First-principles data

HSE06-D3//r2SCAN+rVV10 predicts that Ta(NMe2)5 adsorbed on α-cristobalite SiO2(101) with 2.4 OSiMe3 and 2.4 OH per nm² (not dissociated, surface concentration 0.61E14 cm-2) (remark: not checked against measurements; one of several forms of this termination) has an adsorption energy (negative if bound) of -0.75 eV. B3LYP-D4/C-PCM predicts that the third intermediate in the aqueous cleavage of the Si-N bond of Si(NHSiH3)2(OH)-NHSiH3 (a cluster model of silicon nitride) by H3PO4 with H3O⁺ (3 further explicit waters, etchant at 1 mol/L, its parts already together, associative path; at this point: adduct) has a Si-N distance (bond to the leaving group) of 1.952 Å.